DFT-r2SCAN gives YScMg<sub>2</sub> (space group P4/mmm) an ε<sub>2</sub> at 3 eV excluding the intraband (Drude) term of 7.6 and an ε<sub>2</sub> at 5 eV excluding the intraband (Drude) term of 6.7.

DFT-r2SCAN gives BaNiSi (space group P213) an ε<sub>2</sub> at 3 eV excluding the intraband (Drude) term of 7.3 and an ε<sub>2</sub> at 5 eV excluding the intraband (Drude) term of 5.4.

DFT-r2SCAN predicts that Ba<sub>2</sub>NiRhGa<sub>6</sub> (space group R-3m) has an ε<sub>2</sub> at 3 eV excluding the intraband (Drude) term of 14 and an ε<sub>2</sub> at 5 eV excluding the intraband (Drude) term of 5.7.

DFT-r2SCAN predicts that MgPd<sub>6</sub>Cu (space group P4/mmm) has an ε<sub>2</sub> at 0.5 eV excluding the intraband (Drude) term of 68, an ε<sub>2</sub> at 0.75 eV excluding the intraband (Drude) term of 44, an ε<sub>2</sub> at 1 eV excluding the intraband (Drude) term of 28, an ε<sub>2</sub> at 1.25 eV excluding the intraband (Drude) term of 23, an ε<sub>2</sub> at 1.5 eV excluding the intraband (Drude) term of 21 and an ε<sub>2</sub> at 2 eV excluding the intraband (Drude) term of 17.

DFT-r2SCAN gives ScAu3Al7 (space group R-3c) an ε<sub>2</sub> at 3 eV excluding the intraband (Drude) term of 21 and an ε<sub>2</sub> at 5 eV excluding the intraband (Drude) term of 6.8.

DFT-r2SCAN predicts that Ca<sub>5</sub>Ge<sub>2</sub>P (space group Pbam) has an ε<sub>2</sub> at 0.5 eV excluding the intraband (Drude) term of 1.6, an ε<sub>2</sub> at 0.75 eV excluding the intraband (Drude) term of 1.0, an ε<sub>2</sub> at 1 eV excluding the intraband (Drude) term of 1.2, an ε<sub>2</sub> at 1.25 eV excluding the intraband (Drude) term of 2.0, an ε<sub>2</sub> at 1.5 eV excluding the intraband (Drude) term of 4.5 and an ε<sub>2</sub> at 2 eV excluding the intraband (Drude) term of 14.

r²SCAN+rVV10 gives Ba2PdPt3Bi4 (space group P-4m2) an ε<sub>2</sub> at 3 eV excluding the intraband (Drude) term of 10 and an ε<sub>2</sub> at 5 eV excluding the intraband (Drude) term of 8.3.

DFT-r2SCAN predicts that Sc<sub>5</sub>PdPt<sub>4</sub> (space group P4/mmm) has an ε<sub>2</sub> at 3 eV excluding the intraband (Drude) term of 2.8 and an ε<sub>2</sub> at 5 eV excluding the intraband (Drude) term of 19.

DFT-r2SCAN gives Pd<sub>3</sub>PtZn (space group C2/c) an ε<sub>2</sub> at 0.5 eV excluding the intraband (Drude) term of 106, an ε<sub>2</sub> at 0.75 eV excluding the intraband (Drude) term of 76, an ε<sub>2</sub> at 1 eV excluding the intraband (Drude) term of 53, an ε<sub>2</sub> at 1.25 eV excluding the intraband (Drude) term of 46, an ε<sub>2</sub> at 1.5 eV excluding the intraband (Drude) term of 38 and an ε<sub>2</sub> at 2 eV excluding the intraband (Drude) term of 22.

DFT-r2SCAN predicts that Sc<sub>2</sub>Ni<sub>3</sub>Ge<sub>4</sub> (space group Cmce) has an ε<sub>2</sub> at 3 eV excluding the intraband (Drude) term of 15 and an ε<sub>2</sub> at 5 eV excluding the intraband (Drude) term of 11.

DFT-r2SCAN gives Zr<sub>3</sub>SnB (space group Cmcm) an ε<sub>2</sub> at 0.5 eV excluding the intraband (Drude) term of 30, an ε<sub>2</sub> at 0.75 eV excluding the intraband (Drude) term of 17, an ε<sub>2</sub> at 1 eV excluding the intraband (Drude) term of 17, an ε<sub>2</sub> at 1.25 eV excluding the intraband (Drude) term of 17, an ε<sub>2</sub> at 1.5 eV excluding the intraband (Drude) term of 17 and an ε<sub>2</sub> at 2 eV excluding the intraband (Drude) term of 17.

DFT-r2SCAN predicts that CaAu<sub>4</sub>Zn (space group Cmcm) has an ε<sub>2</sub> at 3 eV excluding the intraband (Drude) term of 5.3 and an ε<sub>2</sub> at 5 eV excluding the intraband (Drude) term of 4.8.